First-principles data

Formula; Space group; System; Method; Lowest phonon frequency (over a small supercell's wavevectors without the translations, negative if imaginary, at 2.5% tensile strain) [THz]
Ru; Fm-3m; under a constant hydrostatic tension of 2 GPa, in tension along [111], other stresses relaxed, stress and strain counted from the hydrostatic state; r²SCAN; 1.23